Computed values

Formula  Space group  Case  Functional  Remark  Result
H atom transfer from adsorbed Ti(C2H5)Br3 to the Al-terminated Al3Ti(110) surface, leaving Ti(C2H4)Br3*  -  -  harmonic transition-state theory on RPBE//rev-vdW-DF2  -  log10 of the rate constant of the forward reaction in s⁻¹ at 200 °C -3.0; log10 of the rate constant of the forward reaction in s⁻¹ at 300 °C -0.3; log10 of the rate constant of the forward reaction in s⁻¹ at 400 °C 1.6; log₁₀(k_−1/s⁻¹), reverse step, per site with θ = 1 for each reacting adsorbate, T = 300 °C 3.6
Pt single atom + V_S(top) + V_S(bottom), nearest pair, in free-standing 1T-PtS2 monolayer  -  at the relaxed adatom position  r2SCAN+rVV10  -  Bader charge on the Pt atom -0.06 e; Hirshfeld-partitioned spin magnetization on Pt 0.00 Bohr magnetons; net magnetic moment (spin) 0 Bohr magnetons; shortest Pt-Pt distance 2.53 Å
InGaZnO4 (amorphous, quench rate = 3 K/ps)  -  In atom (bonded to 5 O at 2.05 to 2.18 Å), pristine, quenched model 3  LAK on r2SCAN geometries  such values missed their lab check, which had only other elements; a learned potential made the glass  C_Q(¹¹⁵In) 146 MHz
gas-phase electron-impact dissociative ionization e + IrHF3 → IrHF2⁺ + F + 2e  -  -  CCSD(T)//ωB97X-D3(BJ)  not checked against measurements  reaction threshold energy from thermochemistry at 0 K 13.19 eV
Si(001)-(2×1) with all other surface sites capped by H  -  reaction SiH3* + H* → SiH2* + H2(g) (elimination from an adsorbed fragment; the group's H leaves with the other site's H, and its Si atom bonds to that site) at neighbouring atoms of two dimers in one row (Si-SiH3 and Si-H), slab model with a 2.36 nm² lateral cell  RPBE//r2SCAN+rVV10  not checked against measurements  energy change of reaction, final state = separated products 1.06 eV; ΔEr to the adsorbed product state, prior to desorption 1.11 eV; ΔE_des of the gaseous product -0.05 eV
2H-WS2  P63/mmc  Na on W's site  r2SCAN+rVV10 with HSE06 band edges  -  transition level ε(0/-1) measured from the VBM 0.29 eV; transition level ε(0/-1) measured down from the CBM 1.29 eV; transition level ε(-1/-2) measured from the VBM 1.00 eV; transition level ε(-1/-2) measured down from the CBM 0.58 eV
isolated neutral Si–Ba diatomic system  -  energies in the center-of-mass system, collision at zero impact parameter, lowest state found  scalar-relativistic Hartree-Fock  not checked against measurements  r_min at 1 eV 2.320 Å; r_min at 3 eV 2.106 Å; r_min at 10 eV 1.752 Å; r_min at 30 eV 1.459 Å; r_min at 100 eV 1.132 Å; r_min at 300 eV 0.822 Å
unsupported 6-cation-layer (001) slab cleaved from ferroelectric o-HfO2 (Pca21)  -  polar c axis, 2 O replaced by 2 F apiece on each surface per 26 Å² cell, faces labeled by the as-cut polarization  r2SCAN+rVV10  not checked against measurements; the film left that phase as it relaxed, and what it became depends on the search  ⟨q_Bader⟩ of cations in cation layer 1 (numbered from the surface that P points to) 2.75 e; ⟨q_Bader⟩ of cations in cation layer 2 (numbered from the surface that P points to) 2.65 e; ⟨q_Bader⟩ of cations in cation layer 3 (numbered from the surface that P points to) 2.65 e; ⟨q_Bader⟩ of cations in cation layer 4 (numbered from the surface that P points to) 2.65 e; ⟨q_Bader⟩ of cations in cation layer 5 (numbered from the surface that P points to) 2.65 e; ⟨q_Bader⟩ of cations in cation layer 6 (numbered from the surface that P points to) 2.75 e
[Ni(C2H4NO2)(H2O)4]⁺ cation in water  -  octahedral, triplet, ligand bound by 1 O on N and 1 carbonyl O, protonated at amide N; ligand, in any protonation state: acetohydroxamate  ωB97M-V/SMD//B3LYP-D4 with 12 explicit outer waters  -  total IAO charge on the outer water molecules 0.20 e
Si2H6(a) → SiH3SiH2(a) + H(a) on the Ru(0001) surface with a preadsorbed silicon density of 11.8 atoms/nm²  -  slab area 1.02 × 10⁻¹⁴ cm² per cell  harmonic transition-state theory on r2SCAN+rVV10//rev-vdW-DF2  the same calculation in rev-vdW-DF2 missed its lab check on clean surfaces' barriers; the layer has a lower arrangement that the search missed  log10 of the rate constant of the forward reaction in s⁻¹ at 200 °C 11.4; log10 of the rate constant of the forward reaction in s⁻¹ at 300 °C 11.5; log10 of the rate constant of the forward reaction in s⁻¹ at 400 °C 11.5; log10 of the reactive uptake coefficient per gas-surface collision at T = 300 °C -0.7
the gas-phase protolysis Ru(CH3)Cp(CO)2 + CH3OH → Ru(CH3O)Cp(CO)2 + CH4  -  -  r2SCAN-D4//ωB97X-D3(BJ)  the same calculation in ωB97M-V missed its lab check on activation energies  ΔH‡ (298 K, singlet path, vs. separated reactants) 174.1 kJ/mol
AlMe2(OiPr) adsorbed on amorphous SiO2 with 4.1 OH per nm²  -  coverage 0.69 per nm², reacted: split into AlC4H10O (on O) and CH3 (on Si), 1 Al-C bond opened  HSE06-D3//r2SCAN+rVV10  the same calculation in r2SCAN+rVV10 missed its lab check; one small patch, and a learned potential made the glass; counts from the monomer, though the vapour can be largely dimers; the surface is metastable, as it has a lower form; other products may be lower  reactive adsorption energy from the gas (negative if exothermic) -2.35 eV